First-principles data

Ag₂MgSiTe₄ (I4̄2m, No. 121) by r2SCAN+rVV10 -> cV(298 K) 0.243 J/(g K)
RhRuF6 (R-3) by HSE06 -> ε∞ 3.91, refractive index 1.98, double refraction 0.085, reflectance in the transparent region below the gap 0.108, electronic contribution to the polarizability 11.3 Å³ per formula unit
Ba₂GaGeN (P2₁/m, No. 11) by r2SCAN+rVV10 (remark: may be too low, without LO-TO splitting) -> maximum phonon frequency 616 1/cm
LaDy₃S₆ (P2₁/m, No. 11) by r2SCAN -> average on-site force constant of La 113 N/m, average on-site force constant of Dy 136 N/m, average on-site force constant of S 107 N/m